CdHgS2 [C2], +2.4% biaxial strain in the (010) plane, other dimensions held by PET-MAD-S 1.6 (machine-learned potential) -> energy relative to the unstrained cell 7.236 meV/atom, mean in-plane stress, positive in tension 1.955 GPa
LuMo5 [P4/mmm], +1% uniaxial strain along [100], other dimensions held by r2SCAN -> mean distance to the nearest neighbour 2.755 Å, shortest distance from Mo to its first shell of neighbours 2.691 Å, longest distance from Mo to its first shell of neighbours 3.212 Å
GaAlN2 [R3m], +1.2% biaxial strain in the (0001) plane by optB88-vdW -> computed band gap 2.4 eV
Cs3Ag2Cl2Br3 [I4/mmm], +1% uniaxial strain along [110] by AM05 -> computed band gap 2.1 eV